The (1 1 0) surface plane of c-silicon (3.9 Å thick hydrogen-passivated film) was studied in DFT (PBE), where its surface formation energy with respect to the bulk and H2 molecules equals 0.129 J/m².
The (0001) surface plane of 4H-germanium (13.4 Å thick hydrogen-passivated film) was studied in r2SCAN meta-GGA, where its surface formation energy with respect to the bulk and H2 molecules equals 0.273 J/m².
The (010) surface of SiGe (space group Cm) (5.9 Å film, hydrogen-capped) was studied in PET-MAD-S 1.6 (machine-learned potential), where its surface formation energy with respect to the bulk and H2 molecules equals 0.334 J/m².
Within PW91, the (10-10) surface plane of 4H-silicon carbide (space group P63mc, No. 186) (10.7 Å thick hydrogen-passivated film) (remark: doubtful: it includes the strain energy of another functional's geometry) is found to have a surface formation energy with respect to the bulk and H2 molecules of -0.085 J/m².
Within r2SCAN meta-GGA, the (1 1 1) surface plane of diamond (carbon) (12.4 Å thick hydrogen-passivated film) is found to have a surface formation energy with respect to the bulk and H2 molecules of -0.953 J/m².